Computed values

Task: estimate the r2SCAN+rVV10 result for K3HCl2 (space group Immm, no. 71).
Answer: average electron effective mass 1.20 m_e

Task: estimate the DFT (r2SCAN) result for dysprosium aluminum borate (space group R32, no. 155).
Answer: average electron effective mass 3.00 m_e

Q: What does DFT (r2SCAN) give for V2FrSbO8 (space group P-3, no. 147)?
A: The average electron effective mass is 3.60 m_e.

Q: What does DFT (r2SCAN) give for ZnSrF4 (space group Cmc21, no. 36)?
A: The average electron effective mass is 0.55 m_e.

Q: What does r2SCAN+rVV10 give for UI2F (space group R3m, no. 160)?
A: The average electron effective mass is 0.96 m_e.

Q: What does r2SCAN+U give for Mn2MgF6 (space group R-3, no. 148)?
A: The average electron effective mass is 0.59 m_e.

Task: estimate the r2SCAN+rVV10 result for Tl2TcI4Br2 (space group C2/m).
Answer: average electron effective mass 1.30 m_e

Q: What does DFT (r2SCAN) give for Sn3TlNa5 (space group P21/c, no. 14)?
A: The average electron effective mass is 0.37 m_e.

Q: What does DFT (r2SCAN) give for LiBaGdS3 (space group Cmcm)?
A: The average electron effective mass is 0.54 m_e.

Task: estimate the r2SCAN+rVV10 result for PbTmInBr6 (space group P-31c).
Answer: average electron effective mass 1.10 m_e

Q: What does r2SCAN+rVV10 give for EuCs2Cl4 (space group I4/mmm, no. 139)?
A: The average electron effective mass is 0.51 m_e.

Task: estimate the DFT (r2SCAN) result for KAlSi3O8 (space group P-1).
Answer: average electron effective mass 0.51 m_e

Q: What does DFT (r2SCAN) give for MnLaBaN4 (space group P21/m, no. 11)?
A: The average electron effective mass is 1.70 m_e.

Task: estimate the DFT (r2SCAN) result for RbO2H2F (space group P-421m, no. 113).
Answer: average electron effective mass 1.20 m_e

Task: estimate the r2SCAN+rVV10 result for ordered CaTe0.8Se0.2 (space group Immm, no. 71).
Answer: average electron effective mass 0.39 m_e

Q: What does r2SCAN+rVV10 give for CrSeI (space group Cmcm)?
A: The average electron effective mass is 0.72 m_e.

Task: estimate the r2SCAN+U result for bismuth ferrite (space group R3m, no. 160).
Answer: average electron effective mass 2.20 m_e

Task: estimate the r2SCAN+rVV10 result for PaTl2NaS4 (space group P2/m, no. 10).
Answer: average electron effective mass 2.80 m_e

Q: What does DFT (r2SCAN) give for LaMg2MnH8 (space group P-3m1)?
A: The average electron effective mass is 0.70 m_e.

Q: What does r2SCAN+rVV10 give for C13H9NOS (space group P21, no. 4)?
A: The average electron effective mass is 15.00 m_e.

Q: What does r2SCAN+rVV10 give for LiScGeS3 (space group P21/m)?
A: The average electron effective mass is 1.00 m_e.

Q: What does DFT (r2SCAN) give for NbLi8O6 (space group P-1, no. 2)?
A: The average electron effective mass is 6.90 m_e.

Q: What does r2SCAN+rVV10 give for C17H13BrN4O2 (space group P-1, no. 2)?
A: The average electron effective mass is 4.80 m_e.

Q: What does r2SCAN+U give for SrMoF6 (space group R-3)?
A: The average electron effective mass is 33.00 m_e.